Calculated properties

With r2SCAN meta-GGA, we obtain for BaSn2O3 [C2/c] a mean atomic volume of 20.9 Å³/atom.
With GGA-PBEsol, we obtain for PbHgSe2 [P3m1] (remark: doubtful: the gap is so narrow that the bands may be inverted) an average electron effective mass of 0.09 m₀.
With r2SCAN meta-GGA, we obtain for TiReSn2S8 [C2/m] a mean atomic volume of 22.2 Å³/atom.
Calculations on MnSnTaS6 [P3m1] with optPBE-vdW yield a density of states N(E) averaged over approximately E_F ± 0.2 eV of 0.342 states/eV per atom, a spin polarisation in the vicinity of the Fermi level of -33.51 % and a max. atomic spin moment m_s of 3.002 Bohr magnetons.
With mBEEF, we obtain for CsAgZnTe2 [I-4m2] a directionally averaged hole effective mass (harmonic mean) of 0.494 m₀.
Calculations on PtN2 [Pa-3] (-1.5% uniaxial strain along [001]) with GGA-PBEsol yield a static relative permittivity of 18.9.
With MEAM (force field), we obtain for L12 VPd3 (uniaxial [111] strain of +2.25%) (remark: not the ground state; without LO-TO splitting) a highest Γ-point phonon frequency of 259 cm^-1.
With HISS, we obtain for Ni2B [I4/mcm] (+1.2% uniaxial strain along [001]) a density of states N(E) averaged over approximately E_F ± 0.2 eV of 0.328 states/eV per atom, an E(ε) − E(0) of 1.134 meV per atom and an applied uniaxial stress (σ > 0 for tension) of 3.714 GPa.
With r2SCAN meta-GGA, we obtain for In3Al5P6Bi2 [R3m] a formation enthalpy of -0.34 eV/atom.
With GGA-PBEsol, we obtain for Cs2NaTa3O9 [P-3m1] a lowest q = 0 optical phonon frequency ν_opt (minus sign if imaginary) of -157.9 cm^-1, an orientationally averaged electronic relative permittivity ε_r,∞ of 5.988 and a long-wavelength index of refraction (isotropic average) of 2.447.
With DFT-LDA, we obtain for CdZn5Se2Te4 [P3m1] a formation enthalpy of -0.47 eV/atom.
With r2SCAN meta-GGA, we obtain for Y2PtZn [Amm2] a formation enthalpy of -0.89 eV/atom.
Calculations on MoNbW2C2 [Pm] with GGA-PBEsol (remark: without LO-TO splitting) yield a highest Γ-point phonon frequency of 696 cm^-1.
With r2SCAN meta-GGA, we obtain for GaAl2Bi3 [Imm2] a computed energy band gap of 0.00 eV.
Calculations on zinc-blende CdS [F-43m] (ε = +1% along [001], all other strain components zero) with HSE06 hybrid DFT yield a computed smallest direct gap of 1.862 eV. When unstrained CdS (zincblende, F-43m) is measured, the band gap is 2.4 eV (300 K, direct).
Calculations on Sr3N2 [C2/m] with DFT-LDA (remark: doubtful: it includes the strain energy of another functional's geometry) yield a formation enthalpy of -0.77 eV/atom. In experiments on Sr3N2 (phase not stated), the formation enthalpy is -0.793 eV/atom (298 K).